DFT results

## Rh(CH3C(O)CHC(CH2)O)(acac)2 adsorbed on Rh(111) precovered with 15.9 Si per nm², 1.57 nm² cell, acac: acetylacetonate
rev-vdW-DF2 results
shortest bond from adsorbate Rh to surface Si: 2.23 Å
shortest bond from adsorbate C to surface Si: 1.96 Å
shortest bond from adsorbate O to surface Si: 1.66 Å
longest C-C bond length within the adsorbate: 1.53 Å
longest C-O bond length within the adsorbate: 1.45 Å
longest Rh-O bond length within the adsorbate: 2.35 Å